First-principles data

Within r²SCAN+rVV10, the Hf (0001)–Sn-terminated SrSnO₃ (010) interface (remark: the interface didn't stay intact; this method failed its lab check) is found to have a work of separation W_sep of 4.98 J/m2, an adhesion work (no more than twice the surface energy of the metal) of 4.33 J/m2 and a wetting angle of 0 degrees. Within r²SCAN+rVV10, CaF₂ (110) (Fm3̄m)/CdTe (110) (F4̄3m) is found to have a work of separation W_sep of 0.26 J/m2, a minimum interfacial distance of 2.26 angstrom and an interfacial dipole shift of -1.23 eV. Within r²SCAN+rVV10, Ru₂Si (100) (Pnma)/VB₂ (101̄1) (P6/mmm) is found to have a work of separation W_sep of 4.18 J/m2, a minimum interfacial distance of 2.11 angstrom and a CPD of -0.23 eV. SrHg (111) (Pm3̄m)/GeS (100) (Pnma) was studied in r²SCAN+rVV10 (remark: this method failed a lab check: work of separation), where its work of separation W_sep equals 0.97 J/m2. Ra (100) (Im3̄m)/Ga₂O₃ (011̄2) (R3̄c) was studied in r²SCAN+rVV10 (remark: this method failed a lab check: work of separation), where its work of separation W_sep equals 1.88 J/m2. Within r²SCAN+rVV10, AlP (110) (F4̄3m)/SiGe (110) (F4̄3m) is found to have an ideal work of separation of 2.54 J/m2, a minimum distance across the interface of 2.30 angstrom and a potential step due to the interface dipole of -0.38 eV. TiO₂ (101) (P4₂/mnm)/ZnSiO₃ (100) (C2/c) was studied in r²SCAN+rVV10, where its work of separation W_sep equals 1.38 J/m2, its minimum interfacial distance equals 1.92 angstrom and its interfacial dipole shift equals 1.48 eV. RuAl (100) (Pm3̄m)/Ta₂B (211) (I4/mcm) was studied in r²SCAN+rVV10, where its work of separation W_sep equals 5.98 J/m2, its minimum interfacial distance equals 2.09 angstrom and its CPD equals 0.02 eV.